| formula | symmetry | case | functional | remark | result | experimental value |
|---|---|---|---|---|---|---|
| FePt₃Cu₂ | Cmmm | - | HSE06 | - | net spin moment 0.74 μB/atom | - |
| InGa7P8 | R3m | Sb substituting for P (site 8 of 8), 1 in 24 | HSE06 | - | a 3.920 angstrom; unit-cell edge length c 76.99 angstrom; average distance from the dopant site to its 4 nearest neighbors 2.577 angstrom; per-atom volume change ΔV/V_0 1.486 % | - |
| Hf₆PtBi | Pm3̄ | neutral bismuth antisite on the hafnium site, relative to the pure elements, supercell of 32 atoms | PBEsol | - | formation energy 0.88 eV | - |
| cubic barium difluoride | - | - | r²SCAN | - | K_0 61 GPa | bulk modulus = 57 GPa |
| B₃N₂P | C222 | neutral vacancy on the nitrogen sublattice (site 1 of 3), periodic cell with 72 atoms | LDA | doubtful | calculated widest band gap in the vicinity of the Fermi level 0.519 eV | - |
| germanium(II) telluride (GeTe) | P4/m | (001) slab, d_slab = 9.9 Å | r²SCAN | - | EA 4.31 eV | GeTe (R3m): electron affinity = 4.2 eV (2e+20 carriers per cm³, from Al-Al2O3-GeTe junction, tunnelling) |
| TiTaCo2Al4 | Pmm2 | neutral Co-on-Ta antisite, 32-atom cell | r²SCAN | - | D(E) averaged from about 0.4 eV below to about 0.4 eV above E_F 0.515 states/eV per atom | - |
| ZrBrCl | - | neutral chlorine antisite on the bromine site in a sheet, periodic cell with 36 atoms | HSE06 | - | thickness t measured between outermost atomic centres 3.561 angstrom; average outward displacement of the defect's nearest neighbors 0.004 angstrom; largest displacement of a host atom 0.036 angstrom | - |
| Sb₄Se₃Te₃ | - | substitutional lead impurity at the antimony site (site 2 of 4) in a sheet, sublattice concentration 1/8 | r²SCAN | doubtful | net μ_spin per cell 1 Bohr magnetons | - |
| IrPt₈ | I4/mmm | - | HSE06 | doubtful: it includes the strain energy of another functional's geometry | ΔH_f 0.04 eV atom⁻¹ | - |
| NbW₂Cu₂Al₄ | C2/m | - | SG4 | doubtful: the cell and its end members may not have kept one structure | E_mix (ref. W₃Cu₂Al₄ and Nb₃Cu₂Al₄, both C2/m) 11.32 meV per atom | - |
| Cd₂Hg₂SeTe₃ | P4̄m2 | substitutional aluminum impurity at the mercury site, doped with 12.5% aluminum | vdW-DF2 | - | calculated E_LUMO − E_HOMO 0.000 eV | - |
| rhombohedral barium metatitanate | R3m | - | HSE06 | - | calculated widest band gap in the vicinity of the Fermi level 4.110 eV; calculated E_LUMO − E_HOMO 4.110 eV | BaTiO3 (perovskite, P4mm): band gap = 3.3 eV (approximate) |
| delafossite LaCuO₂ | - | substitutional platinum impurity at the copper site, sublattice concentration 1/8 | r²SCAN | - | net μ_spin per cell 1 Bohr magnetons; maximum local spin moment 0.624 Bohr magnetons | - |
| Ru₃CuAl₆ | C2 | substitutional manganese impurity at the copper site, sublattice concentration 1/4 | SevenNet-0 (machine-learned potential) | - | substitutional energy 0.29 eV | - |
| thiogallate-type cadmium aluminum selenide | - | substitutional magnesium impurity at the aluminum site (site 1 of 2), sublattice concentration 1/10 | LDA | - | substitutional energy 1.14 eV | - |